Computed values

| Formula | Space group | System | Functional | Remark | Result |
|---|---|---|---|---|---|
| Pd$_{3}$CoAg$_{2}$ | P4/mmm | - | DFT (r2SCAN) | - | average volume per atom 15.1 Å³/atom |
| NiZrO$_{3}$ | R$\bar{3}$ | - | DSH | - | calculated E$_{gap}$ 6.18 eV |
| InAlSe$_{3}$ | C2/m | at a pressure of 6 GPa | r2SCAN+D3(BJ) | - | frequency of the lowest Γ-point optical mode (negative values denote imaginary frequencies) 42.35 1/cm |
| NbTiCN | P2/m | - | HISS | - | calculated E$_{gap}$ 0.00 eV |
| TiRh$_{2}$Si | Fmmm | - | WC | - | average volume per atom 13.6 Å³/atom |
| BaAu$_{3}$Ga$_{2}$ | P6/mmm | - | BEEF-vdW | - | electronic DOS in a window of about ±0.2 eV centered on the Fermi energy 0.461 states/eV per atom |
| ordered Sn$_{0.5}$Si$_{0.5}$O$_{2}$ | Cmmm | - | DFT-PBEsol | - | average volume per atom 9.9 Å³/atom |
| CsLiZnS$_{2}$ | I$\bar{4}$m2 | - | rSCAN | - | formation energy -1.33 eV per atom |
| Heusler VRu$_{2}$Si | - | at a pressure of 7.5 GPa | hybrid DFT (HSE06) | not the ground state | average volume per atom 12.4 Å³/atom |
| K4H3F | I4/mmm | - | DFT-PBEsol | without LO-TO splitting | ω$_{max}$(Γ) 636 1/cm |
| ZnAl$_{2}$SnO$_{6}$ | P$\bar{3}$m1 | - | HSEsol | - | calculated E$_{gap}$ 0.57 eV |
| ordered Sn$_{0.6}$Ge$_{0.4}$ | Imm2 | - | GFN1-xTB (tight binding) | without LO-TO splitting | ω$_{max}$(Γ) 229 1/cm |